low-density a-InGaZnO4 (ρ = 5.53 g/cm³), H atom (of a hydroxyl; nearest O at 1.021 and 1.56 Å; its O has Ga at 1.90 Å (which has 4 O), Ga at 1.97 Å (6 O)) at interstitial H (charge -1; as a hydroxyl; nearest metals Ga at 2.4 Å, Ga at 2.5 Å, Zn at 2.5 Å, Zn at 2.7 Å and In at 2.9 Å) by LAK on r²SCAN geometries (remark: such values missed their lab check, which had only other elements; a learned potential made the glass; metals trap two of the electrons, and in HSE06 such forms are almost never as stable as charge +1; includes a lasting rearrangement of the glass) => ²H quadrupolar coupling constant (C_Q) 0.145 MHz, quadrupolar asymmetry parameter ηQ 0.19